Calculated properties

Cu + Y system (two neutral atoms in free space), lowest electronic state found, head-on collision, by centre-of-mass energy | scalar-relativistic PBE0 (remark: not checked against measurements) | minimum interatomic separation R<sub>min</sub> in a collision at 1000 eV 0.602 Å | minimum interatomic separation R<sub>min</sub> in a collision at 3000 eV 0.4199 Å